Calculated properties

r²SCAN gives CuHg2AlTe4 (copper mercury aluminum telluride) (Pmn2_1) (-2% strain applied along the [100] axis) a longest distance from Al to its first shell of neighbours of 2.638 Å and a mean transverse strain of 0.592 %. r²SCAN predicts that the Co-Al compound Co5Al6 (Immm) (+1.6% strain applied along the [100] axis) has a longest distance from Al to its first shell of neighbours of 2.907 Å and a mean transverse strain of -0.293 %.